Simulation summary

With rev-vdW-DF2, we obtain for graphite (C) (space group P6$_{3}$/mmc) ((0001) biaxial strain, ε = +2.4%) a unit-cell parameter a of 2.524 Å, a lattice parameter c of 6.630 Å, a density of 2.180 g/cm3, a mean nearest-neighbor separation of 1.457 Å, a shortest C nearest-neighbour distance of 1.457 Å and a d$_{max}$ from C to its first coordination shell of 1.457 Å. When unstrained C (graphite, P63/mmc) is measured, a = 2.461, c = 6.708 Å (300 K, pyrolytic graphite). When unstrained C (hexagonal diamond (lonsdaleite, 2H), P63/mmc) is measured, the density is 3.52 g/cm³ (theoretical density from lattice constants).